Formula & System & Method & Remark & Enthalpy of mixing from the two-dimensional end members BiSc$_3$Se$_2$Te$_4$ and BiSc$_3$Se$_2$S$_4$ of the same structure type [meV per atom] \\
\hline
BiSc$_3$Se$_2$Te$_2$S$_2$ & isolated sheet & LDA & doubtful: it includes the strain energy of another functional's geometry & 14.09 \\
BiSc$_3$Se$_2$TeS$_3$ & isolated sheet & PBE & - & -3.877 \\